DFT results

r2SCAN meta-GGA predicts that intermetallic CaLaAgGa [F-43m] (at the lattice parameters of CaLaCuGa) has a mean distance to the nearest neighbour of 3.171 Å and a mean distance from the Ag site to its 8 nearest neighbours of 3.171 Å.

r2SCAN meta-GGA gives RbLi2AsBr6 [R-3] (on the lattice of RbLi2SbBr6) a mean distance to the nearest neighbour of 2.779 Å and a mean distance from the As site to its 6 nearest neighbours of 2.678 Å.